First-principles data

When Mn3SnO (#115) is calculated with HSE, the net magnetic moment is 0.00 μB/atom.